Task: estimate the r²SCAN with HSE06 band edges result for Ti on Nb's site in SnNb2O6 (C2/c) (in the growth that favours it most) (remark: further charges may be stable).
Answer: defect formation energy ΔHD,q (q = -1, EF = EV) 1.80 eV

Q: What does r²SCAN+rVV10 give for the 197Au Mössbauer spectrum of Ba2AuTe2F2 (P-4m2)?
A: The gold quadrupole splitting Δ is 0.58 mm/s, the EFG Vzz (Au) is 5.49 ×10²¹ V/m² and the electric field gradient asymmetry η at the gold nucleus is 0.00.

Task: estimate the r²SCAN + SOC result for Ni2Pt3Cu4 (C2/m).
Answer: Ni orbital magnetic moment (spin quantization axis along b) 0.009 μ_B and orbital contribution to the Ni magnetic moment with spins oriented along [1 0 −0.90] 0.033 μ_B

Task: estimate the r²SCAN + SOC result for NbNiPt5 (P4/mmm).
Answer: MAE per unit volume 0.15 MJ/m³ and magnetic anisotropy energy (MAE) 0.10 meV per magnetic atom

Task: estimate the r²SCAN + SOC result for WFe2Pt (I-4m2).
Answer: tungsten orbital moment m_orb for S ∥ c 0.057 μ_B, platinum orbital moment m_orb for S ∥ c -0.002 μ_B, orbital moment μL of W for spins parallel to the a axis 0.001 μ_B and orbital moment μL of Pt for spins parallel to the a axis 0.021 μ_B

Q: What does r²SCAN+rVV10 shifted to the HSE06 gap give for C8H10FeO4 (P-1)?
A: The 589 nm refractive index along an indicatrix axis inclined at 15° to b is 1.61, the refractive index at 589 nm at 11° to the c axis is 1.63 and the RI at 589 nm (vibration direction 36° from a) is 1.96.

Q: What does HSE06 + SOC give for holes in caesium uranyl chloride (Cs2UO2Cl4) (C2/m) (remark: The holes are so heavy that they may hop rather than move in bands, which the calculation assumes)?
A: The thermoelectric power (TEP) at 600 K with doping of 1e+18 per cubic centimetre is 796 μV/K, the thermoelectric power (TEP) at 600 K with doping of 1e+19 per cubic centimetre is 598 μV/K, the thermoelectric power (TEP) at 600 K with doping of 1e+20 per cubic centimetre is 399 μV/K and the thermoelectric power (TEP) at 600 K with doping of 1e+21 per cubic centimetre is 200 μV/K.

Q: What does r²SCAN + SOC give for MnTeS (F-43m)?
A: The manganese orbital moment m_orb for S ∥ c is 0.023 μ_B, the tellurium orbital moment m_orb for S ∥ c is 0.037 μ_B, the orbital moment μL of Mn for spins parallel to the a axis is 0.019 μ_B and the orbital moment μL of Te for spins parallel to the a axis is 0.035 μ_B.